Compound	Space group	Case	Functional	Remark	Result
monoclinic VTi5C6	C2/m, No. 12	-	DFT (LDA)	-	density of states within about 0.4 eV of the Fermi level 0.265 states/eV per atom
tetragonal Fe9Co2Pd	P4/mmm, No. 123	-	DFT-HSE06	-	density of states within about 0.4 eV of the Fermi level 0.312 states/eV per atom; spin polarisation near the Fermi level -33.09 %; largest spin moment on one atom 3.169 μB
NaLi2MoO4	P-421m	-	DFT (LDA)	-	magnetic moment 0.06 μB/atom
monoclinic AlIn3Ga4P6Sb2	Pm, No. 6	-	PET-OMAD-S (machine-learned potential)	-	volume 24.1 Å³/atom
Be2Zn2STe3	Pmm2	at 1 GPa	DFT-HSE06	-	onset of strong absorption (10 per μm) 3.815 eV; reflectance at 589 nm 20.78 %; refractive index at 589 nm 2.675; extinction coefficient at 589 nm 0.000; refractive index at 193 nm 2.647; extinction coefficient at 193 nm 2.784
hexagonal GeC	P63/mmc, No. 194	-2.4% uniaxial strain along [0001]	TASK	-	theoretical band gap 0.78 eV
trigonal ordered MnSe0.5Te0.5	P3m1, No. 156	-	DFT (LDA)	not the ground state	magnetic moment 2.45 μB/atom
Nb4Cu3	P6/mmm	-	DFT (LDA)	-	density of states within about 0.2 eV of the Fermi level 0.887 states/eV per atom